Calculated properties

We ran DFT-PBEsol on Zn_V in MgO₃V (space group Cmcm) (8.33% Zn) and found that its total magnetic moment per cell is 9 μ_B and its highest spin moment of any atom is 0.696 μ_B. We ran DFT-r2SCAN on a (110)-oriented surface of HfIr₂Zn (space group Fm3̄m) (8.8 Å film) and found that its surface energy is 2.23 J m⁻². When a (101)-cut slab of Rh₂SnY₃ (about 10 Å thick (on the ordered crystal's own axes), with Co for the outermost Rh) is calculated with DFT-PBEsol, the E_vac − E_F is 3.38 eV. We ran DFT-PBEsol on neutral Va_O (site 2 of 4) in O₈TiVW₂ (space group Imm2) (36-atom cell) (remark: doubtful: the cell isn't fully relaxed) and found that its DOS within ~0.4 eV of E_F is 0.446 states/eV per atom, its spin polarization near E_F is 16.18 %, its total magnetic moment per cell is 1.226 μ_B and its highest spin moment of any atom is 0.918 μ_B. We ran DFT-r2SCAN on neutral Va_Mo in Mo₂O₆V (space group P4₂/mnm) (36-atom cell) and found that its DOS within ~0.4 eV of E_F is 0.295 states/eV per atom, its spin polarization near E_F is 28.13 %, its total magnetic moment per cell is 4.854 μ_B and its highest spin moment of any atom is 1.301 μ_B. We ran DFT (LDA) on neutral Vac_Mg in MgO₆Pd₃ (space group Cmmm) (40-atom cell, from the pure elements) (remark: doubtful: it includes the strain energy of another functional's geometry) and found that its defect formation enthalpy ΔH_f is 8.07 eV. When neutral Ir_Ca (8-fold site) in Ca₂GaIr₂Si (space group P4mm) (24-atom cell) is calculated with DFT-r2SCAN, the average displacement of first-nearest-neighbor atoms away from the defect site is -0.086 angstrom and the largest atomic shift in the host crystal is 0.291 angstrom. We ran DFT-r2SCAN on Cd substituting for Ag in Ni3AgCu4 (space group Pmm2) (1 in 4) and found that its DOS within ~0.4 eV of E_F is 0.776 states/eV per atom, its spin polarization near E_F is -41.30 % and its highest spin moment of any atom is 0.523 μ_B. We ran DFT-r2SCAN on Ta_Mg in geikielite (magnesium titanate) (1 in 14) (remark: doubtful) and found that its substitution energy E_sub is 2.73 eV. We ran DFT (LDA) on Se_I in I₆VZr (space group P3̄1m) (1 in 18) (remark: not the ground state; doubtful: the moment doesn't fit the electron count, so bands are partly filled on this k-mesh) and found that its total magnetic moment per cell is 7.46 μ_B and its highest spin moment of any atom is 2.618 μ_B. We ran mBEEF on S₃SiSr (space group Pm3̄m) and found that its DOS within ~0.4 eV of E_F is 0.366 states/eV per atom. We ran PBEsol+DMFT on a (100)-oriented surface of MnPPd (space group P4/nmm) (7.3 Å film) and found that its largest local d moment surviving at long times in the paramagnet is 3.561 μ_B and its max. d-shell μ_inst is 3.706 μ_B.